1. single gas-phase pair of neutral Li and Ne atoms, lowest electronic state identified: scalar-relativistic r2SCAN highest occupied molecular orbital (HOMO) energy at r = 0.05 Å -3.91 eV, highest occupied molecular orbital (HOMO) energy at r = 0.07 Å -4.25 eV, highest occupied molecular orbital (HOMO) energy at r = 0.1 Å -4.60 eV, highest occupied molecular orbital (HOMO) energy at r = 0.125 Å -4.63 eV, highest occupied molecular orbital (HOMO) energy at r = 0.15 Å -4.45 eV, highest occupied molecular orbital (HOMO) energy at r = 0.2 Å -4.01 eV
2. In-Zn-O in the amorphous phase (In:Zn at. ratio 1:5), O atom (bonded to 4 Zn; 2.59 Å from the defect) at interstitial H (charge -1; as H on metal; nearest metals Zn at 1.7 Å, Zn at 1.9 Å, Zn at 2.3 Å, Zn at 2.6 Å and Zn at 3.1 Å): r2SCAN (remark: such values missed their lab check; a learned potential made the glass; usually not the lowest form at this charge) ¹⁷O quadrupolar coupling constant C_Q -1.30 MHz, η_Q 0.67
3. gas-phase reaction SnH3(NEt2) → SnH3(NHEt) + C2H4: PBE0-D3(BJ) (remark: not checked against measurements) enthalpy of activation at 298 K (one step) 250.6 kJ mol⁻¹, single-step entropy of activation, ΔS‡, at 298 K and 1 bar 0 J/(mol K)
4. gas-phase reaction Mo(cyclo[CH2CHCHCHCHCHCH])(CO)2 + C6H5OH → MoH(cyclo[CH2CHCHCHCHCHCH])(OC6H5)(CO)2, second reactant: a molecular model of a phenolic hydroxyl; surface modeled: an oxidised carbon mask, or a resist: transition-state theory with Eckart tunneling on PW6B95-D3(BJ)//ωB97X-D3(BJ) (remark: not checked against measurements) log10 k_HPL at 100 °C (k in cm³/molecule/s) -16.9, log10 k_HPL at 200 °C (k in cm³/molecule/s) -16.7, log10 k_HPL at 300 °C (k in cm³/molecule/s) -16.6, log10 k_HPL at 400 °C (k in cm³/molecule/s) -16.5
5. hexagonal BN, boron-site carbon (C(B)), at the experimental lattice parameters, charge state +1: r2SCAN (remark: such values missed their lab check) ΔE_B(N 1s) relative to the perfect crystal (initial state, mean of 3 atoms 1.4 Å from the defect centre) 2.78 eV, ΔE_B(N 1s) relative to the perfect crystal (initial state, mean of 3 atoms 2.9 Å from the defect centre) 1.13 eV, ΔE_B(N 1s) relative to the perfect crystal (initial state, mean of 2 atoms 3.3 Å from the defect centre) 0.57 eV
6. rutile TiO2 (201)[010] symmetric tilt grain boundary: r2SCAN (remark: not checked against measurements) perfect-crystal cleavage energy for the planes of the boundary 2.29 J/m²
7. non-crystalline In–Ga–Zn oxide with [In]:[Ga]:[Zn] = 1:3:2, Ga atom (bonded to 5 O; 3.17 Å from the defect) at an O vacancy holding one H (charge -1; as H on metal; the missing O was bonded to 3 Ga; nearest metals Ga at 1.6 Å, Ga at 1.8 Å, Ga at 2.1 Å, Ga at 3.4 Å and Ga at 3.6 Å): r2SCAN (remark: such values missed their lab check; a learned potential made the glass; metals trap two of the electrons, and in HSE06 such forms are almost never as stable as charge +1) C_Q(⁷¹Ga) -24.7 MHz, η_Q 0.20
8. organosilicate glass (SiCOH) with two methyl groups to three Si (modelled as Si27C18O45H54), reaction Si-O + CH3OH → Si-OCH3 + H-O of one molecule with one Si-O bond, at one 1.62 Å bond picked as typical, with the attacked Si bonded to 3 O and 1 C, and the leaving O to 2 Si at an angle of 150° to the bond, in the product: r2SCAN+rVV10 (remark: the glass is a bond-switching model) Si(attacked)–O(leaving) distance 3.47 Å, distance of the molecule's oxygen atom from the attacked silicon atom 1.64 Å, O(molecule)–H(transferred) distance 1.82 Å, r(leaving O···transferred H) 0.97 Å
9. bare Cu(111), inhibitor layer of benzoic acid (bound by PhCOOH → C7H5O2* + ½ H2), 1.48 nm² cell, 0.7 molecules per nm²: r2SCAN+rVV10 E_vac − E_F 4.50 eV
10. free-standing Hf0.5Zr0.5O2 slab (parent phase: tetragonal P42/nmc, orientation: (112), cation layers: 4), Miller indices referred to a 3.6 × 3.6 × 5.2 Å cell, alternating Hf and Zr planes, clean surface: r2SCAN+rVV10 (remark: not checked against measurements; the film left that phase as it relaxed, and what it became depends on the search; the k-mesh can miss a band edge) E_vac − E_VBM averaged over both surfaces 5.70 eV, mean electron affinity of the two faces 1.91 eV, theoretical bandgap (counting any surface states) 3.79 eV
11. NH2/NH-terminated amorphous Si3N4 (4.3 NH2/nm², 4.3 NH/nm²), reaction [C2H3O2]* + Hf(OtBu)4 → OtBu* + [C2H3O2]Hf(OtBu)3 (Hf(OtBu)4 = tetrakis(tert-butoxo)hafnium) at a full inhibitor layer of acetic acid (bound by AcOH + NH2* → C2H3O2* + NH3; 4.3 per nm²), less one molecule per cell,, 1.16 nm² surface unit cell, gas-phase pressure of 10 Pa: transition-state theory on HSE06-D3(BJ)//r2SCAN+rVV10 (remark: not checked against measurements; an unconfirmed saddle; crowded by its periodic images; its edge-sharing tetrahedra may be unusually reactive; one patch of a glass that a learned potential made; the slab has a lower form; with estimated vibrations) log10(r_net / s⁻¹) per site at 150 °C, competing reactions neglected -35.1, log10(r_net / s⁻¹) per site at 250 °C, competing reactions neglected -29.9, log10(r_net / s⁻¹) per site at 350 °C, competing reactions neglected -26.3
12. Ag-doped stepped Mo(321) (one dopant atom on the Mo site 2.3 Å below the surface): rev-vdW-DF2 height of the silver atom over the uppermost atoms of the pristine surface -2.36 Å, off-centre displacement of the silver atom 0.05 Å, nearest-neighbor Ag–Mo distance 2.76 Å, net charge on silver (Bader partitioning) -0.51 e, maximal displacement magnitude among host atoms 0.28 Å
13. polar orthorhombic ZrO2 (space group 29) with a cation-site Ti fraction of 6.25%, film orientation (001), -3% biaxial strain, Zr30Ti2O64 simulation cell, one quasi-random structure: LDA (remark: not checked against measurements) a lattice parameter 5.045 Å, cell length b 4.845 Å, unit-cell edge c 5.126 Å
14. orthorhombic LuPtGa [No. 62], geometry optimized at the r²SCAN level, axis convention b < a < c: r2SCAN + Boltzmann transport with a constant relaxation time (remark: this method missed its lab check on Hall coefficients for a constant mean free path; a component's sign depends on the scattering that is assumed; so anisotropic that a polycrystal's value can lie far from the mean) 295 K ordinary Hall coeff. (low field, B along a, − for electrons, + for holes) 4.66 ×10⁻¹⁰ m³/C, initial slope dρ_H/dB of the ordinary Hall resistivity for B ∥ b at 295 K (negative if electron-like) 1.98 ×10⁻¹⁰ m³/C, ordinary part of the weak-field Hall coefficient at 295 K for H//c (R_H < 0 if electron-like) 0.737 ×10⁻¹⁰ m³/C, direction-averaged initial slope dρ_H/dB of the ordinary Hall resistivity at 295 K (negative if electron-like) 2.46 ×10⁻¹⁰ m³/C
15. gas-phase dissociative ionization e⁻ + CoCl2(PMe3) → CoCl2⁺ + PMe3 + 2 e⁻: r2SCAN-D4//ωB97X-D3(BJ) (remark: not checked against measurements) thermodynamic energy threshold E_thr at 0 K 11.44 eV
16. elementary step CCH2CH2CO* + O* → CCHCH2CO* + OH* on Ru(0001): rev-vdW-DF2 (remark: this method missed its lab check) reaction barrier referenced to the separately adsorbed reactants 1.57 eV
17. anion-doped polar o-ZrO2 with 6.25% of the anion sites occupied by N and 3.12% of the O sites vacant as charge compensation, at zero stress, Zr32O58N4 supercell without domain walls, tensor axes: 1 long axis, 3 along P (P = 0 in fluorite): HSE06 (remark: not checked against measurements; the polar phase is strongly distorted; a more distorted form of the stress-free polar phase is lower) elastic stiffness C44 76 GPa, elastic stiffness C55 67 GPa, elastic stiffness C66 95 GPa
18. bare Al(111), B atom (bonded to 3 Cl, and to Al of the surface) of intact adsorbed BCl3, coverage 0.91 per nm²: RPBE ΔSCF on r2SCAN+rVV10 geometries (remark: its lab check passed, but had no case like this) B 1s core-level binding energy (CLBE, Fermi-level reference, aligned to one measured peak) 191.33 eV
19. gaseous CoCl2(PH3), name: dichloro(phosphine)cobalt: binary-encounter-Bethe (BEB) theory on Hartree-Fock orbitals with an ωB97M-V threshold (remark: not checked against measurements; Hartree-Fock's electronic state may differ from DFT's) maximum total electron-impact ionization cross section 13.3 Å², electron energy at the peak of the ionisation cross section 72 eV
20. gaseous SiH2I2, 10 Pa in 100 Pa of N2: unimolecular rate theory on PBE0-D3(BJ) (remark: the same calculation in ωB97M-V missed its lab check on main-group rates) log10 of the total first-order rate constant for one-step unimolecular decomposition, in s⁻¹, at 100 °C -21.7, log10 of the total first-order rate constant for one-step unimolecular decomposition, in s⁻¹, at 200 °C -14.3, log10 of the total first-order rate constant for one-step unimolecular decomposition, in s⁻¹, at 300 °C -9.5, log10 of the total first-order rate constant for one-step unimolecular decomposition, in s⁻¹, at 400 °C -6.2, temperature giving a total first-order rate constant of 0.01 s⁻¹ for one-step unimolecular decomposition 605 °C
21. the Σ7 (111) twist grain boundary in rock-salt TiN: r2SCAN (remark: not checked against measurements) Griffith work of fracture to the crystal's plain, relaxed surfaces 5.37 J/m², perfect-crystal cleavage energy for the planes of the boundary 7.12 J/m²
22. gaseous MoMe(CO), name: carbonyl(methyl)molybdenum: binary-encounter-Bethe (BEB) theory on Hartree-Fock orbitals with an ωB97M-V threshold (remark: not checked against measurements; Hartree-Fock's electronic state may differ from DFT's) total electron-impact ionization cross section Q_ion(8 eV) 0.0689 Å², total electron-impact ionization cross section Q_ion(10 eV) 0.443 Å², total electron-impact ionization cross section Q_ion(12 eV) 1.35 Å², total electron-impact ionization cross section Q_ion(15 eV) 2.83 Å², total electron-impact ionization cross section Q_ion(20 eV) 5.18 Å², total electron-impact ionization cross section Q_ion(30 eV) 8.45 Å²
23. reaction Rh(hfac)* + O* → Rh* + CF3C(O)2CHC(CF3)O* on Rh(211), hfac: hexafluoroacetylacetonate: r2SCAN+rVV10//rev-vdW-DF2 (remark: this method puts whole depositions too far uphill; the slab's lower magnetic state isn't used) surface reaction energy ΔE, each adsorbate in its own cell 0.63 eV
24. a-InGaZnO4 cooled at a rate of 270 × 10¹² K/s, Ga atom (neighbours O at 1.86, 1.92, 1.95, 2.01 and 2.10 Å; nearest metal Ga at 3.01 Å; 4.83 Å from the defect) at an O vacancy holding one H (charge 0; as H on metal; the missing O was bonded to 1 In, 1 Ga and 2 Zn; nearest metals Zn at 1.7 Å, In at 2.1 Å, Ga at 2.3 Å, Zn at 2.4 Å and In at 3.4 Å): HSE06 on r2SCAN geometries (remark: not checked against measurements; a learned potential made the glass; it may ionize in a larger cell; this method's Ga and In couplings were 30 to 70% too small in two measured radicals; the isotropic part lacks core polarization; this form is never the stable one in HSE06) isotropic average Tr(A)/3 of the ⁶⁹Ga hyperfine tensor 79.7 MHz, principal ⁶⁹Ga hyperfine coupling constant of smallest magnitude 77.9 MHz, ⁶⁹Ga hyperfine principal value (intermediate in magnitude) 78.2 MHz, principal ⁶⁹Ga hyperfine coupling constant of largest magnitude 83.2 MHz
25. hafnium-doped wurtzite Al0.75Sc0.25N (6.25% of the cation sites) with 2.08% compensating cation vacancies, (0001) film, 0% biaxial strain, one Al32Sc12Hf3N48 SQS, single-domain: PBEsol (remark: the same calculation in r2SCAN+rVV10 missed its lab check) piezoelectric strain coefficient d33,f of a clamped thin film, normal to the film plane 15.24 pm/V
26. 180° domain wall on the (31-40) plane in wurtzite InN, an IDB* broken by a kink at every 3.5 cells, which steps forward by shifting these kinks along: PBEsol (remark: not checked against measurements; one structure has almost no gap) σ_DW 228.1 mJ/m², E_a for one-step motion of the whole domain wall, per unit area 97.8 mJ/m²
27. supported W_2 cluster on the θ-TaN(0001) surface with a complete NH layer in the next N positions, without surface reaction: RPBE (remark: the same calculation in r2SCAN+rVV10 missed its lab check; rests on an intact structure that is metastable against reacting with the surface; an idealized termination) energy of the heaped or upright form less the flat-lying form -0.07 eV
28. single gas-phase pair of neutral K and Nb atoms, lowest electronic state identified: scalar-relativistic r2SCAN highest occupied molecular orbital (HOMO) energy at r = 0.25 Å -5.08 eV, highest occupied molecular orbital (HOMO) energy at r = 0.3 Å -5.05 eV, highest occupied molecular orbital (HOMO) energy at r = 0.35 Å -5.29 eV, highest occupied molecular orbital (HOMO) energy at r = 0.4 Å -4.06 eV, highest occupied molecular orbital (HOMO) energy at r = 0.45 Å -4.10 eV, highest occupied molecular orbital (HOMO) energy at r = 0.5 Å -4.49 eV
29. gas-phase dissociation Se(OMe)⁺ → Se + OCH3⁺ (rearranged): ωB97M-V//ωB97X-D3(BJ) (remark: not checked against measurements) energy of dissociation at 0 K 0.77 eV
30. hexagonal Zr3O [No. 182], r2SCAN-relaxed structure: HSE06 average Fermi velocity 3.23 ×10⁵ m/s
31. α-quartz SiO2 [P3221], P on Si's site, net spin 0 μB at charge +1 and 1 μB at charge 0: r2SCAN + one-dimensional multiphonon theory with HSE06 coupling (remark: one charge is never the lowest (negative U); such values missed their lab check badly, and real capture can be far faster) direct non-radiative multiphonon capture cross-section for holes at 300 K, defect initially in charge state 0 1.7e-20 cm²
32. aqueous cleavage of the B-O bond of [B(OH)F2-OSiH3]⁻ (a cluster model of borosilicate glass) by water (helped by H3PO4), with 3 extra water molecules treated explicitly, 1 mol L⁻¹ etchant, via a dissociative pathway: PBE0-D3(BJ)/SMD//B3LYP-D4 (remark: this method missed its lab check) free energy of activation ΔG_act (25 °C, max. rise from reactants or any prior minimum) 68.1 kJ mol⁻¹, log10(k_Eyring/s⁻¹) per bond at 25 °C with 1 mol/L etchant 0.9